DFT results

formula, space group, method, remark, result
Au2TeS, Cm, HSE06 hybrid DFT, -, computed energy gap 0.0 eV
trigonal K3NaO6Se2, P-3m1, r2SCAN meta-GGA, -, "hole effective mass in the ab plane 14 mₑ; c-axis hole mass mh,c 7.7 mₑ"
tetragonal LiPd2Sc, P4/mmm, r2SCAN meta-GGA, -, imaginary part of the interband dielectric function at 0.5 eV 58; imaginary part of the interband dielectric function at 0.75 eV 45; imaginary part of the interband dielectric function at 1 eV 34; imaginary part of the interband dielectric function at 1.25 eV 20; imaginary part of the interband dielectric function at 1.5 eV 15; imaginary part of the interband dielectric function at 2 eV 13
Nd2Br5, P21/m, r2SCAN+rVV10, -, electron effective mass me* along the b direction 0.80 mₑ; me* at 8° from [10−1] 2.6 mₑ; me* at 21° from [101] 15 mₑ
triclinic F9O3V4, P1, HSE06 hybrid DFT, -, largest unsigned sphere-projected magnetic moment among vanadium sites 1.49 Bohr magnetons; largest unsigned sphere-projected magnetic moment among oxygen sites 0.15 Bohr magnetons
triclinic Fe5NiO24P6, P1, r2SCAN+U, -, avg. Bader vol. (Ni) 8.0 Å³; avg. Bader vol. (Fe) 7.9 Å³; avg. Bader vol. (P) 2.8 Å³; avg. Bader vol. (O) 14.9 Å³
tetragonal Cu3Ni4, I4/mmm, r2SCAN meta-GGA, -, magnetic moment 0.0 Bohr magnetons per atom
rhombohedral Ag3As2FrRb2, R-3m, r2SCAN+rVV10, -, main component Vzz of the EFG tensor at Ag -19.8 ×10²¹ V/m²; EFG asymmetry parameter η at the Ag site 0.09; main component Vzz of the EFG tensor at As 3.88 ×10²¹ V/m²; EFG asymmetry parameter η at the As site 0.00; magnitude of the As quadrupole coupling constant 29.2 MHz; highest pure quadrupole resonance frequency of arsenic 14.6 MHz
monoclinic BiCrI6, C2, r2SCAN+U+rVV10, -, magnitude of the Cr quadrupole coupling constant 1.78 MHz; highest pure quadrupole resonance frequency of chromium 0.888 MHz
BaAu2In2, Pnma, r2SCAN meta-GGA, -, imaginary part of the interband dielectric function at 3 eV 8.8; imaginary part of the interband dielectric function at 5 eV 5.1
monoclinic Br4In2RbTl, P2/m, r2SCAN+rVV10, -, "conduction-band density-of-states effective mass 0.57 mₑ; conduction-band effective DOS at 300 K 1.1e+19 per cm³; energy separation to the next conduction band 0.26 eV; valence-band hole effective mass 0.40 mₑ; m*_DOS,h 0.49 mₑ; valence band effective density of states Nv at 300 K 8.5e+18 per cm³"
monoclinic BeCeN3Pu, P21/m, r2SCAN meta-GGA, -, electron occupation of the 5d subshell per cerium atom 1.5; Ce 5d-band center vs. EF (occupied states) -3.62 eV; electron occupation of the 4f subshell per cerium atom 1.1; Ce 4f-band center vs. EF (occupied states) -1.05 eV; electron occupation of the 6d subshell per plutonium atom 1.5; Pu 6d-band center vs. EF (occupied states) -3.64 eV
orthorhombic Ge2PdRh, Pmc21, r2SCAN meta-GGA, -, electron occupation of the 4p subshell per germanium atom 2.6; Ge 4p-band center vs. EF (occupied states) -3.85 eV
monoclinic F7Rb3Th, Cm, r2SCAN shifted to the HSE06 gap, -, static refractive index n(0) 1.42; electronic dielectric constant 2.02; n at 589 nm 1.43; static electronic birefringence 0.005; optical birefringence at 589 nm 0.005; V-number 90
monoclinic NbTa2W8, C2/m, r2SCAN meta-GGA, -, formation energy -0.1 eV per atom
CaZnSbH, P3m1, r2SCAN meta-GGA, -, magnitude of the Zn quadrupole coupling constant 5.58 MHz; highest pure quadrupole resonance frequency of zinc 1.67 MHz; main component Vzz of the EFG tensor at Sb -8.59 ×10²¹ V/m²; EFG asymmetry parameter η at the Sb site 0.00; magnitude of the Sb quadrupole coupling constant 113 MHz; highest pure quadrupole resonance frequency of antimony 33.8 MHz
orthorhombic BiCuNiSe3, P212121, HSE06 hybrid DFT, -, computed smallest valence-to-conduction band separation at the same k-point 1.13 eV; computed SOC-corrected band gap 0.93 eV; computed minimum vertical band gap in the presence of SOC 0.93 eV
monoclinic Mn3O8Sr2, C2/m, r2SCAN+U shifted to the HSE06 gap, -, static refractive index n(0) 2.18; electronic dielectric constant 4.77; n at 589 nm 2.28; static electronic birefringence 0.177; optical birefringence at 589 nm 0.216; V-number 16
orthorhombic CuInSe5Sn2, Cmc21, r2SCAN+rVV10, -, density of states at the Fermi level with spin-orbit coupling 0.38 per eV per atom
trigonal Ru2Sc3Zn, P-3m1, r2SCAN meta-GGA, -, real relative permittivity (n² − k²) at 633 nm 0.18; imaginary part of the relative permittivity at 633 nm 15
Pt8GaSi2, C2/m, r2SCAN meta-GGA, -, ⟨q_Bader⟩(Pt) -0.57 e; ⟨q_Bader⟩(Ga) 0.96 e; ⟨q_Bader⟩(Si) 1.80 e
Na2Pd(SO4)2, P-1, r2SCAN meta-GGA, -, avg. Bader vol. (Na) 8.9 Å³; avg. Bader vol. (Pd) 19.0 Å³; avg. Bader vol. (S) 3.5 Å³; avg. Bader vol. (O) 16.0 Å³
hexagonal GeRu3Sc3Si2, P-62m, r2SCAN meta-GGA, -, electron occupation of the 4p subshell per germanium atom 2.8; Ge 4p-band center vs. EF (occupied states) -4.13 eV; electron occupation of the 3p subshell per silicon atom 3.1; Si 3p-band center vs. EF (occupied states) -2.99 eV
LiCuFeO4, Imma, r2SCAN+U, -, "hole effective mass along b 2.4 mₑ; c-axis hole mass mh,c 2.9 mₑ; hole eff. mass (a direction) 8.3 mₑ"
cubic DyF6NaRb2, Fm-3m, r2SCAN shifted to the HSE06 gap, 4f levels left out, static refractive index n(0) 1.44; electronic dielectric constant 2.07; n at 589 nm 1.44; V-number 99; lowest photon energy with direct absorption coefficient α_dir ≥ 1 μm⁻¹ 8.90 eV; computed energy difference ΔE (absorption onset minus band gap) 0.09 eV
tetragonal Ga2SbY5, I4/mcm, r2SCAN meta-GGA, -, worst-axis ρ0λ 35.2 ×10⁻¹⁶ Ω m²
triclinic BrO4TmW, P-1, r2SCAN meta-GGA, -, elastic stiffness C11 105 GPa; elastic stiffness C12 31.6 GPa; elastic stiffness C13 43.7 GPa; elastic stiffness C22 140 GPa; elastic stiffness C23 30.3 GPa; elastic stiffness C33 125 GPa
orthorhombic Pd8SeZn2, Immm, r2SCAN meta-GGA, -, worst-axis ρ0λ 20.3 ×10⁻¹⁶ Ω m²
orthorhombic Fe5Ti6W, Immm, r2SCAN meta-GGA, -, electron occupation of the 3d subshell per titanium atom 2.9; Ti 3d-band center vs. EF (occupied states) -1.78 eV; electron occupation of the 5d subshell per tungsten atom 5.3; W 5d-band center vs. EF (occupied states) -1.78 eV; electron occupation of the 3d subshell per iron atom 6.9; Fe 3d-band center vs. EF (occupied states) -1.98 eV
orthorhombic trisodium dithiophosphate, Pbca, r2SCAN meta-GGA, -, "c-axis hole mass mh,c 6.6 mₑ; hole eff. mass (a direction) 9.3 mₑ; hole effective mass along b 29 mₑ"
K6Zn3F14, P3, r2SCAN meta-GGA, -, computed smallest valence-to-conduction band separation at the same k-point 0.07 eV
orthorhombic CuLuPbS3, Cmcm, r2SCAN shifted to the HSE06 gap, -, refractive index at 589 nm for light polarized along a 3.21; refractive index along the b axis at 589 nm 3.11; refractive index along the c axis at 589 nm 3.09